First-principles data

compound & symmetry & system & functional & remark & result \\
\hline
Nb2Cr3C2 & C2/m, #12 & - & OFR2 & - & volume 10.9 Å³/atom \\
Nb2CuZn3 & P63/mmc & (10-10) surface, 13.0 Å film & r2SCAN & - & surface energy 1.94 J/m2 \\
Si8CGe7 & Cm, #8 & neutral interstitial O, 32-atom supercell & r2SCAN & - & density of states within about 0.4 eV of the Fermi level 0.081 states/eV per atom \\
Ba2LaRuO6 & R-3 & neutral Ba vacancy, 30-atom cell & r2SCAN+D3(BJ) & not the ground state & theoretical widest gap near the Fermi level 0.397 eV; theoretical gap between filled and empty levels 0.000 eV \\
SrLaRh2N2 & P-4m2 & neutral N interstitial, 24-atom cell & LDA & - & density of states within about 0.4 eV of the Fermi level 0.470 states/eV per atom \\
ScNiGa & Imma, #74 & - & r2SCAN & - & lattice constant a 5.083 Å; lattice constant b 5.133 Å; lattice constant c 6.910 Å; density 6.388 g/cm³; mean distance to the nearest neighbour 2.612 Å; mean distance from Ga to its 6 nearest neighbours 2.521 Å \\
CuAl2AsSe2 & I-4m2 & (100) surface, 7.9 Å film & PBEsol+D3(BJ) & - & electron affinity 4.21 eV \\
Cs2KMoF6 & Fm-3m, #225 & Ra replacing Cs, 1 of 6 replaced & HSEsol & doubtful: the cell's symmetry or starting geometry may have kept it from a lower structure & theoretical widest gap near the Fermi level 2.365 eV; theoretical gap between filled and empty levels 0.000 eV \\